DFT results

crystal & symmetry & functional & B0 [GPa] \\
\hline
ordered Si0.5Sn0.5 & No. 166 & LDA & 59 \\
SrEuAl8 intermetallic & No. 65 & PET-OMat-S (machine-learned potential) & 56 \\
scandium aluminum arsenide (ScAlAs2) & No. 123 & SevenNet-l3i5 (machine-learned potential) & 82 \\
NbPt3 intermetallic & No. 221 & r2SCAN & 269 \\